DFT results

rev-vdW-DF2 gives SrPb2BiAuS5 (space group Cm) a magnetic moment per atom of 0.00 μB/atom.
r2SCAN meta-GGA gives VHfN₃ (space group P6₃/mmc) a mean atomic volume of 11.2 Å³ per atom.
r2SCAN meta-GGA predicts that FeSc₃C₄ (space group Immm) has a largest site-resolved magnetic moment of 2.13 μ_B, a magnetisation μ_0M of 0.00 T, an unsigned degree of spin polarisation at E_F of 0.00 % and a min(E_non-FM) − E_FM of -23 meV per magnetic atom.
r2SCAN meta-GGA gives MgAs₂Se₄ (space group C2/m) a magnetic moment per atom of 0.00 μB/atom.
HSE06 hybrid DFT predicts that Ag₂LiPO₄ (space group Pmn2₁) has a mean atomic volume of 12.7 Å³ per atom.
r2SCAN meta-GGA gives NbTaCaO₄ (space group Pma2) a shear modulus μ of 91 GPa and a Young's modulus E of 231 GPa.
r2SCAN meta-GGA predicts that GeSiC₂ (space group P-4m2) has an E_form of 0.05 eV atom⁻¹.
HSE06 hybrid DFT gives LiSiC (space group P6₃/mmc) a mean atomic volume of 12.3 Å³ per atom.
r2SCAN meta-GGA predicts that lead dioxide (PbO₂) (space group I4/m) has a magnetic moment per atom of 0.00 μB/atom.
r2SCAN meta-GGA predicts that hafnium pyroarsenate (HfAs₂O₇) (space group P2₁/c) has a m_e* of 0.58 m0.
DD-r2SCANH with spin-orbit coupling predicts that InTlF₆ (space group P1) has a DD-r2SCANH minimum direct gap minus fundamental gap of 0.00 eV.
r2SCAN+rVV10 gives Na2N2O3 (space group P-1) a ρ of 2.51 g/cc, a formation energy ΔE_cp relative to the most competing phases of 101 meV atom⁻¹ and a cohesive energy of 3.79 eV atom⁻¹.
r2SCAN meta-GGA predicts that the (112) facet of AlInF₄ (space group Cc) has a γ_surf of 0.40 J m⁻².
r2SCAN meta-GGA predicts that In₁₁AuRb₈ (space group R-3c) has a shear modulus μ of 8 GPa and a Young's modulus E of 21 GPa.
r2SCAN, from the Fermi surface gives AgCd3 (space group P63/mmc) a mean plasma frequency of 7.94 eV.
r2SCAN meta-GGA gives the (11-20) facet of Ni₇Fe₃Gd₂ (space group R3m) (remark: perhaps lowered by a distortion) a γ_surf of 1.79 J m⁻².
r2SCAN+U gives CuErO₂ (space group R-3m) a shear modulus μ of 38 GPa and a Young's modulus E of 105 GPa.
G₀W₀@r2SCAN predicts that AgTe₂ (space group P-3m1) has an inelastic lifetime τ of 2 eV electrons in the G0W0 approximation of 2.9 fs, a G0W0 electron inelastic mean free path at 2 eV of 1.6 nm, a G0W0 electron inelastic mean free path at 5 eV of 2.3 nm, a G0W0 quasiparticle lifetime of holes 2 eV below the Fermi level of 4.4 fs and a hole λ_inel (2 eV, G₀W₀) of 3.9 nm.
r2SCAN, from the Fermi surface predicts that Sc₃SeS₃ (space group Cm) has a mean plasma frequency of 2.10 eV.
r2SCAN+U gives CrTi2V2O8 (space group P1) a largest site-resolved magnetic moment of 2.41 μ_B and a min(E_non-FM) − E_FM of -42 meV per magnetic atom.
r2SCAN meta-GGA gives ScNb3O6 (space group P6322) a shear modulus μ of 115 GPa and a Young's modulus E of 286 GPa.
r2SCAN meta-GGA predicts that Co₃Ni₂O₉ (space group P-1) has a mean atomic volume of 8.7 Å³ per atom.
r2SCAN+D4 predicts that TiSe₅ (space group Cmcm) has a bulk modulus B_0 of 30 GPa.
r2SCAN meta-GGA gives AlK₂OHF₅ (space group P2) a bulk modulus B_0 of 27 GPa.
r2SCAN+U predicts that NaCuO2 (space group C2/m) (temperature: 300) has a phonon thermal conductivity κ_ph in the direction where it is highest, from the Boltzmann equation with r2SCAN+U at 300 K of 41.12 W/(m K), an average κ_L at 300 K without isotope scattering (r2SCAN+U, phonon BTE) of 19.14 W/(m K), a four-phonon contribution to the total scattering rate of heat-carrying phonons at 300 K (BTE, r2SCAN+U) of 14.0 %, a phonon mean free path at 50% cumulative lattice thermal conductivity at 300 K (BTE, r2SCAN+U) of 25.7 nm, a r2SCAN+U phonon thermal conductivity in the a direction at 300 K from Boltzmann transport theory of 6.06 W/(m K) and a b-axis lattice thermal conductivity κ_l at T = 300 K from Boltzmann transport theory at the r²SCAN+U level of 41.12 W/(m K).
r2SCANh gives Al₂CTe (space group Pna2₁) a mean atomic volume of 18.6 Å³ per atom.
HSE06 hybrid DFT predicts that InGe₂Se (space group P3m1) (carriers: electrons) has a m_e* (HSE06, lightest direction) of 0.07 m0, a largest principal electron effective mass (HSE06) of 0.08 m0, an assured DOS mass m_d* for electrons from HSE06 of 0.07 m0, an electron Fermi-surface complexity factor calculated with the HSE06 hybrid functional of 0.9, an assured n-type complexity factor calculated with the HSE06 hybrid functional of 0.9 and a HSE06 minimum direct CB1–CB2 splitting near the CBM of 0.37 eV.
DFT (PBEsol) predicts that hafnium carbodiimide (Hf(CN₂)₂) (space group Fddd) has a magnetic moment per atom of 0.00 μB/atom.
r2SCAN meta-GGA gives the (010) surface of ScTaO4 (space group Cmmm) a γ_surf of 0.65 J m⁻².
r2SCANh gives Ta₃CuO₈ (space group C2/c) an E_form of -2.75 eV atom⁻¹.
r2SCAN meta-GGA predicts that Nb₂Ti₃C₃N₂ (space group R3m) has a bulk modulus B_0 of 293 GPa.
r2SCAN meta-GGA gives the (310) surface of CaDy2Ta2WN6 (space group C2221) a γ_surf of 2.07 J m⁻².